Calculated properties

Crystal	Space group	System	Method	Cell parameter a [Å]	c-axis lattice parameter [Å]	Density [g/cm3]	Mean nearest-neighbor separation [Å]	Smallest first-neighbour distance of lead [Å]	Longest center-to-vertex distance in the Pb coordination polyhedron [Å]
Pb3 S4 Sn1	R3̄m, rhombohedral	P = 2 GPa	r²SCAN	4.151	40.69	7.127	2.926	2.949	2.956